Calculated properties

Task: estimate the DFT (r2SCAN) result for orthorhombic Zr-Ir-Rh-Co compound Zr$_4$IrRhCo$_2$ in Amm2.
Answer: density of states within about 0.4 eV of the Fermi level 0.553 states/eV per atom, shear modulus (Hill average) 56.49 GPa, Young's modulus (Hill average) 152.4 GPa, energy of mixing from Zr2IrCo and Zr2RhCo in the Cmcm structure -0.277 meV/atom, Poisson's ratio (Hill average) 0.349 and longitudinal speed of sound in a polycrystal 5.112 km/s

Task: estimate the hybrid DFT (HSE06) result for a Cd$_{Ga}$ center (site 3 of 6) in trigonal ordered In$_{0.25}$Ga$_{0.75}$N in P3m1 (1 in 18).
Answer: substitution energy 4.13 eV

Q: What does HISS give for tetragonal CrBr$_2$ (chromium bromide) in P4$_2$/mnm?
A: The calculated band gap is 4.03 eV.

Task: estimate the DFT (r2SCAN) result for a Vac$_{Sn}^{×}$ center in tetragonal V-Sn compound V$_3$Sn in P4/mmm (32-atom cell, V-rich).
Answer: formation energy 3.10 eV

Task: estimate the DFT-PBEsol result for an Ag$_{Pb}$ center (site 1 of 2) in monoclinic Pb$_3$S$_2$Te in C2/c (1 in 18) (remark: doubtful).
Answer: substitution energy 1.11 eV

Task: estimate the LDA+U result for a Sb$_{Mg}$ center (site 1 of 2) in rhombohedral Mg$_2$PbMnO$_6$ (magnesium lead manganese oxide) in R3 (1 in 8).
Answer: net spin moment of the cell 13 μB and largest spin moment on one atom 3.339 μB

Q: What does SevenNet-l3i5+D3(BJ) (machine-learned potential) give for Cs10AgAuO4Te2 in I4/mmm?
A: The volume is 38.9 Å³ per atom.

Q: What does DFT-PBEsol give for monoclinic In$_6$NSb$_3$As$_2$ in Cm?
A: The formation energy is 0.02 eV per atom.

Task: estimate the r2SCAN+rVV10 result for the (001) surface plane of orthorhombic MoCoGe (molybdenum cobalt germanide) in Pnma (10.4 Å film).
Answer: density of states within about 0.2 eV of the Fermi level 0.851 states/eV per atom

Q: What does hybrid DFT (HSE06) give for an As$_{Te}$ center (site 3 of 5) in triclinic IrTe$_2$ (1 in 30)?
A: The density of states within about 0.4 eV of the Fermi level is 0.331 states/eV per atom.

Task: estimate the r2SCAN+D3(BJ) result for a sheet of Sn4GeS4Se6 in Cm (1 layer).
Answer: mean distance to the nearest neighbour 2.580 Å, height between the outermost atoms 3.388 Å, lattice constant a 3.721 Å and lattice constant b 32.05 Å

Task: estimate the optB88-vdW result for a V$_{Sn}^{×}$ center (site 1 of 3) in trigonal Sn$_3$Ge$_4$C in P3m1 (32-atom cell, from the pure elements) (remark: doubtful: it includes the strain energy of another functional's geometry).
Answer: formation energy 0.26 eV